Simulation summary

formula, case, method, remark, initial-state O 1s binding-energy shift (relative to its element's mean in the defect-free film) [eV], initial-state O 1s binding-energy shift (relative to the same atom without the defect) [eV]
amorphous InGaZnO4 (cooled at 270 K/ps), "O atom (bonded to 3 In and 1 Ga; 2.61 Å from the defect) at interstitial H (charge -1; as a hydroxyl; nearest metals Ga at 2.2 Å, In at 2.6 Å, In at 2.6 Å, Zn at 2.9 Å and In at 3.4 Å)", DFT (r2SCAN), "not checked against measurements; a learned potential made the glass; it may ionize in a larger cell; metals trap two of the electrons, and in HSE06 such forms are almost never as stable as charge +1; without the cell's charged background, about 0.2 eV higher per unit of positive charge; with the core hole its sign may differ", 0.24, -0.06